{"compound": "Gd2Sn2O7(110) on a LiB3O5(100) substrate", "method": "r2SCAN+rVV10", "work of interfacial separation [J/m^2]": 1.03, "smallest cross-interface atomic separation [Å]": 1.43, "interfacial dipole energy [eV]": -1.23}
{"compound": "Mo5Si3(101) with a CuZn(110) overlayer", "method": "r2SCAN+rVV10", "work of separation (WoS) [J/m^2]": 3.17, "adhesion work (no more than twice the surface energy of the metal) [J/m^2]": 3.17, "wetting angle θ [deg]": 15, "interfacial spacing d [Å]": 1.80}